DFT results

the gas-phase addition reaction of WO₂Cl₂ with H₂O giving WO(OH)₂Cl₂ was studied in ωB97M-V//ωB97X-D3(BJ) (remark: not checked against measurements), where its activation enthalpy at 298 K relative to the separated reactants on the singlet surface equals 46.4 kJ mol⁻¹.